formula, space group, case, functional, remark, result
Mg2Zn2S3Se, P1, Cm order with 50% unlike pairs, PET-OMat-S (machine-learned potential), -, energy relative to the Cm ordering with 58% unlike pairs -1.978 meV/atom
InGa2AlS6, R3, -, MACE-MPA-0 (machine-learned potential), -, lowest ω_opt(Γ) (< 0 if imaginary) 62.59 1/cm
MoIrSi, F-43m, on the lattice of MoCoSi, DFT-PBE, doubtful, avg. Fermi velocity vF 4.351 10⁵ m/s
CuIn2GeO6, P-6m2, -, DFT-r2SCAN, -, largest local magnetic moment (spin contribution) 0.741 Bohr magnetons